DFT results

Experiment gives TeI (α, P-1) a formation enthalpy of -7.91 kJ/mol, or -0.041 eV/atom (298.15 K, e.m.f.). Within optB86b-vdW, TeI (space group Cm) is found to have a formation enthalpy of -0.07 eV per atom.
In experiments on AgGaSnSe4 (tetragonal), the band gap is 1.7 eV. AgGaSnSe<sub>4</sub> (space group I-4) was studied in GW (G₀W₀@r2SCAN), where its calculated VBM–CBM gap equals 1.98 eV.
Within DFT-r2SCAN, Cs3CuTiSe4 (space group P2/c) is found to have a formation enthalpy of -1.31 eV per atom.
Si<sub>7</sub>O<sub>13</sub> (space group P2<sub>1</sub>) was studied in DFT-r2SCAN, where its ⟨m*⟩(heavier carrier)/⟨m*⟩(lighter carrier) equals 1.02.
Re2ThGe2 (space group #139) was studied in DFT-r2SCAN, where its atomic volume equals 18.7 Å³/atom.
Pd<sub>2</sub>CuH<sub>2</sub> (space group I4/mmm) was studied in linear response in PBEsol, where its electron-phonon coupling strength equals 0.40.
Within PBEsol, Reuss's bound at 300 K, Hf2MoB2 (space group P4/mbm) is found to have a Reuss-averaged bulk modulus at 300 K (PBEsol) of 213 GPa.
Na<sub>7</sub>Lu<sub>3</sub>Ti<sub>2</sub>O<sub>12</sub> (space group P2) was studied in DFT-HSE06, where its atomic volume equals 12.2 Å³/atom.
Within r2SCAN+rVV10, LiGeSbTe3 (space group P3m1) is found to have an atomic volume of 27.7 Å³/atom.
Within r2SCAN+rVV10, SnGe3Te4 (space group R3m) is found to have a formation enthalpy of -0.09 eV per atom.
Li<sub>2</sub>ZnGa (space group F-43m) was studied in DFT-r2SCAN, where its magnetization M equals 0.00 μ_B/atom.
InGaS<sub>3</sub> (space group Ama2) was studied in HSE06+D3, where its formation enthalpy equals -0.76 eV per atom.
LuTi<sub>2</sub>O<sub>5</sub>Br (space group Cm) was studied in DFT-r2SCAN, where its magnetization M equals 0.00 μ_B/atom.
Within r2SCAN+rVV10, YTe<sub>2</sub>Se (space group Cmcm) is found to have a magnetization M of 0.00 μ_B/atom.
Measurements on ZrN (Fm-3m) find a band gap of 0 eV (NaCl type, a metal, no gap). rock-salt ZrN (space group Fm-3m) was studied in r2SCAN+rVV10, where its calculated VBM–CBM gap equals 0.00 eV.
Os2AlSi (space group P21) was studied in DFT-r2SCAN, where its magnetization M equals 0.00 μ_B/atom.